Within PBEsol, the perovskite phase of PbTiO3 (pseudomorphic (111) layer, biaxial strain ε∥ = +2%, sp. gr. Cm) (remark: not checked against measurements) is found to have an energy of the strained cell relative to the stress-free cell of 106.7 meV per formula unit and a mean biaxial stress (negative if compressive) of 6.4 GPa.